Simulation summary

Calculations on NH₂ adsorbed on the (0001) surface of Ru precovered with 1.9 Me-amd per nm² (1.59 nm² cell, Me-amd: N,N'-dimethylacetamidinate) with rev-vdW-DF2 (remark: this method missed its lab check on clean surfaces; the clean surface's cell may differ in width) yield a change in adsorption energy from the clean surface (positive if weaker) of 0.22 eV.